Computed values

Task: estimate the DFT-PBEsol result for the (001) surface of BaTiS4 (C2/c) (11.1 Å film).
Answer: surface energy σ 0.31 J/m^2